Calculated properties

A sheet of S₂SnTe₂Zr (space group Pm, monoclinic) (3 layers) was studied in SOGGA, where its density of states within about 0.2 eV of the Fermi energy equals 0.259 states/eV per atom. Ru₃Ti₅ (110) (space group P4/mmm, tetragonal) (8.6 Å film) was studied in HISS, where its density of states within about 0.2 eV of the Fermi energy equals 0.427 states/eV per atom. AlCoMn₂ (space group P4mm, tetragonal) was studied in PBEsol+SOC, where its density of states within about 0.2 eV of the Fermi energy equals 0.928 states/eV per atom, its highest spin magnetic moment among all atomic sites equals 2.833 μ_B and its magnitude of the largest atomic orbital magnetic moment equals 0.039 μ_B. Within r²SCAN, AuPd₂Te₆ (space group P3̄1m, trigonal) is found to have a density of states within about 0.2 eV of the Fermi energy of 0.524 states/eV per atom. Within GGA-PBEsol, a (100) film of HfAu4Ga (about 7 Å thick ({110} on the underlying tetragonal axes), with Pd for the outermost Au) is found to have a density of states within about 0.2 eV of the Fermi energy of 0.465 states/eV per atom. Within HISS, Co₂GeSn (001) (space group P2₁/c, monoclinic) (8.1 Å film) is found to have a density of states within about 0.2 eV of the Fermi energy of 0.337 states/eV per atom. Within HSEsol, a (0001) film of Mg₂Pd₄Sc₃ (about 9 Å thick (on the ordered crystal's own axes), with Hf for the outermost Sc) is found to have a density of states within about 0.2 eV of the Fermi energy of 0.666 states/eV per atom. IrPdRh (space group P3̄m1, trigonal) was studied in GGA-PBEsol, where its density of states within about 0.2 eV of the Fermi energy equals 1.273 states/eV per atom, its Hill-averaged shear modulus G_H equals 134.9 GPa, its VRH Young's modulus equals 349.6 GPa, its elastic stiffness c11 equals 524.1 GPa, its elastic stiffness c12 equals 197.5 GPa and its elastic stiffness c13 equals 158.5 GPa. Within r2SCAN+SOC, RhSn₂ (110) (space group Fm3̄m, cubic) (11.2 Å film) (remark: doubtful) is found to have a density of states within about 0.2 eV of the Fermi energy of 0.478 states/eV per atom. AuCu₂In₄ (100) (space group C2/m, monoclinic) (10.7 Å film) was studied in r²SCAN (remark: doubtful), where its density of states within about 0.2 eV of the Fermi energy equals 0.420 states/eV per atom. Within GGA-PBEsol, Ca₃Ge₂In₃Pd (101̄0) (space group P6̄2m, hexagonal) (6.3 Å film) is found to have a density of states within about 0.2 eV of the Fermi energy of 0.905 states/eV per atom. Within r²SCAN, AsAuN₂Ti₄ (112̄0) (space group P6̄m2, hexagonal) (7.7 Å film) is found to have a density of states within about 0.2 eV of the Fermi energy of 0.508 states/eV per atom. Within vdW-DF3-opt1, Nb2CuSi2 (space group Immm) is found to have a density of states within about 0.2 eV of the Fermi energy of 0.460 states/eV per atom. Within OFR2, the (001) surface of WCr (space group Imma) (17.0 Å film) is found to have a density of states within about 0.2 eV of the Fermi energy of 0.703 states/eV per atom. The (0001) surface of Fe4Co3 (space group R-3m) (17.0 Å film) was studied in r²SCAN (remark: doubtful), where its density of states within about 0.2 eV of the Fermi energy equals 0.362 states/eV per atom and its spin polarization near the Fermi level equals -37.19 %. Within LDA, a (001) film of CaGe₄In₂Ir₄ (about 13 Å thick (on the ordered crystal's own axes), with Pb for the outermost Ge) is found to have a density of states within about 0.2 eV of the Fermi energy of 0.419 states/eV per atom. Ga₂HfMo₂ (space group P4/mbm, tetragonal) was studied in r²SCAN, where its density of states within about 0.2 eV of the Fermi energy equals 0.337 states/eV per atom. Al₃CuRu (space group I4mm, tetragonal) was studied in LDA, where its density of states within about 0.2 eV of the Fermi energy equals 0.286 states/eV per atom. Within GGA-PBEsol, CHf₂N (100) (space group P4/nmm, tetragonal) (6.4 Å film) is found to have a density of states within about 0.2 eV of the Fermi energy of 0.547 states/eV per atom. Within r²SCAN, AuBi₄Pd (010) (space group P2₁/c, monoclinic) (3.4 Å film) is found to have a density of states within about 0.2 eV of the Fermi energy of 0.448 states/eV per atom. The (100) surface of SrRuRhSi2 (space group I-4m2) (4.2 Å film) was studied in MGGAC, where its density of states within about 0.2 eV of the Fermi energy equals 0.641 states/eV per atom. AuBi₄Pd₂ (space group R3̄m, rhombohedral) was studied in HISS, where its density of states within about 0.2 eV of the Fermi energy equals 0.321 states/eV per atom. As₂PdZr (101) (space group P4/nmm, tetragonal) (14.2 Å film) was studied in MS-PBEl, where its density of states within about 0.2 eV of the Fermi energy equals 0.487 states/eV per atom. The (100) surface of In2Sn5 (space group Immm) (5.0 Å film) was studied in HSEsol (remark: doubtful), where its density of states within about 0.2 eV of the Fermi energy equals 0.511 states/eV per atom.